Compound	Space group	Case	Method	Remark	Result
2H-AlN	-	Re replacing Al (Re_Al), net spin moment: 1 μB for charge +1, 0 μB for charge 0	r2SCAN	from an extrapolated curve; such barriers missed their lab check, and real ones can be far lower	hole capture barrier E_b (classical, CCD, initial charge state q = 0) 1.47 eV
zinc-blende GaSb	-	Cu replacing Ga (Cu_Ga), net spin moment: 1 μB for charge -1, 0 μB for charge -2	DD-r2SCAN	depends on the cell's size; from an extrapolated curve; such barriers missed their lab check, and real ones can be far lower	hole capture barrier E_b (classical, CCD, initial charge state q = -2) 0.63 eV
ferroelectric orthorhombic HfO2	-	native O interstitial (O_i), net spin moment: 1 μB for charge +1, 0 μB for charge 0	DD-r2SCAN	one charge is never the lowest (negative U); the carrier changes its orbital on the way; from an extrapolated curve; such barriers missed their lab check, and real ones can be far lower	hole capture barrier E_b (classical, CCD, initial charge state q = 0) 0.00 eV
zinc-blende InP	F-43m, #216	Re replacing In (Re_In), net spin moment: 1 μB for charge +1, 0 μB for charge 0	DD-r2SCAN	such barriers missed their lab check, and real ones can be far lower	classical electron trapping barrier from configuration-coordinate potential energy curves, defect charge +1 before capture 1.39 eV; electron capture barrier from Marcus theory (initial charge state +1) 1.57 eV; activation barrier for capture of a hole at charge 0, Marcus model 0.67 eV